Formula	Functional	Remark	Result
single Mo adatom on Co(0001) with 0.25 ML Ga substituted into the top layer	transition-state theory on r2SCAN+rVV10 with RPBE's prefactor	not checked against measurements; the added element's arrangement is assumed	hop frequency per pathway in the easiest direction at 25 °C 190000 s⁻¹; hop frequency per pathway in the easiest direction at 100 °C 6.2e+06 s⁻¹; hop frequency per pathway in the easiest direction at 250 °C 3.3e+08 s⁻¹; hop frequency per pathway in the easiest direction at 400 °C 3.1e+09 s⁻¹
a single Mo adatom on bare CoSi2(111), ending in a Si-Co-Si trilayer	transition-state theory on rev-vdW-DF2 with r2SCAN+rVV10's prefactor	the same calculation in r2SCAN+rVV10 missed its lab check on barriers	hop frequency per pathway in the easiest direction at 25 °C 2.6e-29 s⁻¹; hop frequency per pathway in the easiest direction at 100 °C 6.2e-21 s⁻¹; hop frequency per pathway in the easiest direction at 250 °C 2.2e-11 s⁻¹; hop frequency per pathway in the easiest direction at 400 °C 4.4e-06 s⁻¹
isolated Au atom on 2×1-reconstructed Si(100) with each dimer atom capped by one Cl	transition-state theory on HSE06//r2SCAN+rVV10 with r2SCAN+rVV10's prefactor	the same calculation in r2SCAN+rVV10 missed its lab check on barriers; it lies within the top layers, so is no ordinary adatom	hop frequency per pathway in the easiest direction at 25 °C 3e+10 s⁻¹
homoepitaxial Ru adatom on Ru(0001) under 3% biaxial tensile strain	transition-state theory on PBEsol with r2SCAN+rVV10's prefactor	not checked against measurements	hop frequency per pathway in the easiest direction at 25 °C 54 s⁻¹; hop frequency per pathway in the easiest direction at 100 °C 8000 s⁻¹; hop frequency per pathway in the easiest direction at 250 °C 2.4e+06 s⁻¹; hop frequency per pathway in the easiest direction at 400 °C 5.7e+07 s⁻¹
isolated Mo adatom on Ir(111) under 1.5% biaxial compressive strain	transition-state theory on RPBE with r2SCAN+rVV10's prefactor	not checked against measurements	hop frequency per pathway in the easiest direction at 25 °C 7300 s⁻¹; hop frequency per pathway in the easiest direction at 100 °C 410000 s⁻¹; hop frequency per pathway in the easiest direction at 250 °C 4e+07 s⁻¹; hop frequency per pathway in the easiest direction at 400 °C 5.1e+08 s⁻¹
single Mo adatom on Ta(110) with 0.25 ML Ga substituted into the top layer	transition-state theory on RPBE with r2SCAN+rVV10's prefactor	not checked against measurements; the added element's arrangement is assumed	hop frequency per pathway in the easiest direction at 25 °C 5e-10 s⁻¹; hop frequency per pathway in the easiest direction at 100 °C 1.3e-05 s⁻¹; hop frequency per pathway in the easiest direction at 250 °C 1.5 s⁻¹; hop frequency per pathway in the easiest direction at 400 °C 930 s⁻¹
a single Ru adatom on one layer of pseudomorphic Nb on Mo(110)	transition-state theory on r2SCAN+rVV10	not checked against measurements; the added element's arrangement is assumed	hop frequency per pathway in the easiest direction at 25 °C 270 s⁻¹; hop frequency per pathway in the easiest direction at 100 °C 26000 s⁻¹; hop frequency per pathway in the easiest direction at 250 °C 4.7e+06 s⁻¹; hop frequency per pathway in the easiest direction at 400 °C 8.3e+07 s⁻¹
a single Al adatom on bare tetragonal W2N(001), of the β-Mo2N type	transition-state theory on r2SCAN+rVV10 with rev-vdW-DF2's prefactor	this method missed its lab check on barriers; the slab's magnetism may be an artefact; the surface is metastable, as it has a lower form	hop frequency per pathway in the easiest direction at 25 °C 2.4e-06 s⁻¹; hop frequency per pathway in the easiest direction at 100 °C 0.012 s⁻¹; hop frequency per pathway in the easiest direction at 250 °C 200 s⁻¹; hop frequency per pathway in the easiest direction at 400 °C 45000 s⁻¹
single iridium adatom on a bare GaN(10-10) surface	transition-state theory on r2SCAN+rVV10	this method missed its lab check on barriers; assumes that the spin changes freely along the path	hop frequency per pathway in the easiest direction at 25 °C 0.0069 s⁻¹; hop frequency per pathway in the easiest direction at 100 °C 6.5 s⁻¹; hop frequency per pathway in the easiest direction at 250 °C 16000 s⁻¹; hop frequency per pathway in the easiest direction at 400 °C 1.2e+06 s⁻¹
single Si atom adsorbed on Cu(111)	transition-state theory on r2SCAN+rVV10	this method missed its lab check on barriers; only a scale, as the barrier is under 3 kT	hop frequency per pathway in the easiest direction at 25 °C 3.4e+11 s⁻¹; hop frequency per pathway in the easiest direction at 100 °C 5.5e+11 s⁻¹; hop frequency per pathway in the easiest direction at 250 °C 9.5e+11 s⁻¹; hop frequency per pathway in the easiest direction at 400 °C 1.3e+12 s⁻¹
a single Pt adatom on graphene	transition-state theory on rev-vdW-DF2 with r2SCAN+rVV10's prefactor	the same calculation in r2SCAN+rVV10 missed its lab check on barriers; only a scale, as the barrier is under 3 kT	hop frequency per pathway in the easiest direction at 400 °C 1.4e+11 s⁻¹
isolated Au adatom on clean β-Si3N4(0001)	transition-state theory on rev-vdW-DF2 with r2SCAN+rVV10's prefactor	the same calculation in r2SCAN+rVV10 missed its lab check on barriers; the surface is metastable, as it has a lower form	hop frequency per pathway in the easiest direction at 25 °C 1.2e-12 s⁻¹; hop frequency per pathway in the easiest direction at 100 °C 1e-07 s⁻¹; hop frequency per pathway in the easiest direction at 250 °C 0.042 s⁻¹; hop frequency per pathway in the easiest direction at 400 °C 54 s⁻¹
individual copper atom adsorbed on W(110) with 1/4 ML of copper embedded in the first atomic layer	transition-state theory on RPBE with r2SCAN+rVV10's prefactor	not checked against measurements; the added element's arrangement is assumed	hop frequency per pathway in the easiest direction at 25 °C 940000 s⁻¹; hop frequency per pathway in the easiest direction at 100 °C 1.8e+07 s⁻¹; hop frequency per pathway in the easiest direction at 250 °C 5.5e+08 s⁻¹; hop frequency per pathway in the easiest direction at 400 °C 3.6e+09 s⁻¹
a single W adatom on monolayer 1T-HfS2	transition-state theory on PBEsol with r2SCAN+rVV10's prefactor	the same calculation in r2SCAN+rVV10 missed its lab check on barriers	hop frequency per pathway in the easiest direction at 25 °C 3.1e-05 s⁻¹; hop frequency per pathway in the easiest direction at 100 °C 0.086 s⁻¹; hop frequency per pathway in the easiest direction at 250 °C 710 s⁻¹; hop frequency per pathway in the easiest direction at 400 °C 110000 s⁻¹
a single Zn adatom on Zn(0001)	transition-state theory on PBEsol with r2SCAN+rVV10's prefactor	the same calculation in r2SCAN+rVV10 missed its lab check on barriers; only a scale, as the barrier is under 3 kT	hop frequency per pathway in the easiest direction at 25 °C 3.8e+11 s⁻¹; hop frequency per pathway in the easiest direction at 100 °C 4.2e+11 s⁻¹; hop frequency per pathway in the easiest direction at 250 °C 4.7e+11 s⁻¹; hop frequency per pathway in the easiest direction at 400 °C 5e+11 s⁻¹
a single In adatom on bare InP(110)	transition-state theory on r2SCAN+rVV10	this method missed its lab check on barriers	hop frequency per pathway in the easiest direction at 25 °C 8.4e+08 s⁻¹; hop frequency per pathway in the easiest direction at 100 °C 3.7e+09 s⁻¹; hop frequency per pathway in the easiest direction at 250 °C 2e+10 s⁻¹; hop frequency per pathway in the easiest direction at 400 °C 5.1e+10 s⁻¹
single Cu adatom on monolayer MoS2 under 1.5% of biaxial tension	transition-state theory on r2SCAN+rVV10	this method missed its lab check on barriers	hop frequency per pathway in the easiest direction at 25 °C 3.4e+06 s⁻¹; hop frequency per pathway in the easiest direction at 100 °C 5.7e+07 s⁻¹; hop frequency per pathway in the easiest direction at 250 °C 1.5e+09 s⁻¹; hop frequency per pathway in the easiest direction at 400 °C 8.7e+09 s⁻¹
isolated Pt adatom on clean β-Mo2N(001)	transition-state theory on RPBE with rev-vdW-DF2's prefactor	the same calculation in r2SCAN+rVV10 missed its lab check on barriers	hop frequency per pathway in the easiest direction at 25 °C 4.1e-15 s⁻¹; hop frequency per pathway in the easiest direction at 100 °C 1e-09 s⁻¹; hop frequency per pathway in the easiest direction at 250 °C 0.0015 s⁻¹; hop frequency per pathway in the easiest direction at 400 °C 3.9 s⁻¹
a single Co adatom on bare NiSi(010), in the setting Pnma, whose b is the shortest axis	transition-state theory on r2SCAN+rVV10	this method missed its lab check on barriers; functionals disagree on its spin; the thin slab distorts; the surface is metastable, as it has a lower form	hop frequency per pathway in the easiest direction at 25 °C 4.3e-08 s⁻¹; hop frequency per pathway in the easiest direction at 100 °C 0.00051 s⁻¹; hop frequency per pathway in the easiest direction at 250 °C 23 s⁻¹; hop frequency per pathway in the easiest direction at 400 °C 8600 s⁻¹
single Co atom adsorbed on Au(111)	transition-state theory on RPBE with r2SCAN+rVV10's prefactor	the same calculation in r2SCAN+rVV10 missed its lab check on barriers; only a scale, as the barrier is under 3 kT	hop frequency per pathway in the easiest direction at 100 °C 2.4e+11 s⁻¹; hop frequency per pathway in the easiest direction at 250 °C 4.8e+11 s⁻¹; hop frequency per pathway in the easiest direction at 400 °C 7.2e+11 s⁻¹
single ruthenium adatom on a bare GaAs(110) surface	transition-state theory on rev-vdW-DF2 with r2SCAN+rVV10's prefactor	the same calculation in r2SCAN+rVV10 missed its lab check on barriers; it lies within the top layers, so is no ordinary adatom; assumes that the spin changes freely along the path; functionals disagree on its spin	hop frequency per pathway in the easiest direction at 25 °C 4.1e-05 s⁻¹; hop frequency per pathway in the easiest direction at 100 °C 0.096 s⁻¹; hop frequency per pathway in the easiest direction at 250 °C 660 s⁻¹; hop frequency per pathway in the easiest direction at 400 °C 88000 s⁻¹
adsorbed Ru monomer on I-modified Rh(111) (¼ ML I)	transition-state theory on PBEsol	not checked against measurements; the adatom is metastable, as it's lower once it enters or rearranges the surface; functionals disagree on its spin; the added element's arrangement is assumed; the prefactor is assumed, and may be tenfold off	hop frequency per pathway in the easiest direction at 25 °C 1.3e+09 s⁻¹; hop frequency per pathway in the easiest direction at 100 °C 9.1e+09 s⁻¹; hop frequency per pathway in the easiest direction at 250 °C 8.9e+10 s⁻¹; hop frequency per pathway in the easiest direction at 400 °C 3.3e+11 s⁻¹